Q: What does HSEsol give for CuAg₃Cd₂Si₂Te₈ [C2] (remark: doubtful: it includes the strain energy of another functional's geometry)?
A: The ΔE_mix vs. I-42m Cu₂CdSiTe₄ and I-42m Ag₂CdSiTe₄ is 3.090 meV atom⁻¹.